{"formula": "beta-Ga2O3", "sg": "C2/m", "case": "Be on Ga's site next to Ge on Ga's site, charge +1, spin 1/2, on the Ga site with 4 O at a mean 1.84 Å and the Ga site with 4 O at a mean 1.84 Å, about C1 symmetry", "xc": "DD-PBE0 on HSE06 geometries", "sum of Be atomic spin populations [electrons]": -0.01, "sum of Ga atomic spin populations [electrons]": -0.01, "sum of Ge atomic spin populations [electrons]": 0.00, "sum of O atomic spin populations [electrons]": 1.02}
{"formula": "wurtzite GaN", "case": "defect pair of substitutional Be on the Ga site and F at an interstitial site, charge -1, spin 1/2, about Cs symmetry", "xc": "r²SCAN on HSE06 geometries", "sum of Be atomic spin populations [electrons]": 0.00, "sum of F atomic spin populations [electrons]": 0.11, "sum of Ga atomic spin populations [electrons]": -0.01, "sum of N atomic spin populations [electrons]": 0.90}